compound, space group, theory, result
orthorhombic La2Ir2Ga, No. 71, r²SCAN, ⟨q_Bader⟩(La) 1.42 e; ⟨q_Bader⟩(Ir) -1.44 e; ⟨q_Bader⟩(Ga) 0.06 e
Zr10CrSb4As, I422, r²SCAN, absolute local spin moment on Cr including SOC 2.83 μB
Ti2InSb3, P-4m2, r²SCAN, computed Eg 0.00 eV
monoclinic HfTi4Te8, No. 5, r2SCAN+rVV10, N(EF) including spin-orbit coupling 0.48 per eV per atom